First-principles data

| compound | space group | method | remark | heat of formation [eV per atom] | experimental value |
|---|---|---|---|---|---|
| titanium vanadium molybdenum nitride Ti2VMoN2 | Imm2 | PET-OMAD-S (machine-learned potential) | - | -1.11 | - |
| K5AuAsP | P63mc | revPBE | - | -0.41 | - |
| ordered Sn0.5Si0.5O2 | C2 | PBE+D3(BJ) | - | -2.06 | - |
| indium gallium aluminum oxide InGaAl2O6 | R3 | DFT (PBE) | - | -2.30 | - |
| lanthanum scandium aluminum oxide La2ScAlO6 | R-3 | BLYP | doubtful: it includes the strain energy of another functional's geometry | -3.48 | - |
| Ba2SrZr2Nb2O12 | R-3m | DFT (PBEsol) | - | -3.16 | - |
| strontium titanium tin oxide Sr2TiSnO6 | I4/m | DFT (PBEsol) | - | -2.78 | - |
| Pb2SnSeTe2 | P-3m1 | r2SCAN+rVV10 | - | -0.48 | - |
| ordered Sc0.6In0.4N | C2/m | DFT (PBE) | - | -0.99 | - |
| ordered Hf0.6Zr0.4S2 | C2/m | PBE+D3(BJ) | - | -1.70 | - |
| palladium nickel germanide PdNiGe2 | Pmn21 | DFT (PBE) | - | -0.35 | - |
| tetragonal SrTiO3 | I4/mcm | DFT (r2SCAN) | - | -3.46 | SrTiO3 (cubic, Pm-3m): formation enthalpy = -1684 kJ/mol |
| Sr3Li | Fm-3m | DFT (PBE) | doubtful: it includes the strain energy of another functional's geometry | 0.03 | - |
| tarbuttite (HZn2PO5) | - | DFT (LDA) | - | -2.04 | - |
| InGaSeTe | C2 | DFT (PBEsol) | doubtful: it includes the strain energy of another functional's geometry | -0.28 | - |
| Sn3Ge6Se2S4Te3 | Cm | DFT (LDA) | doubtful: it includes the strain energy of another functional's geometry | -0.23 | - |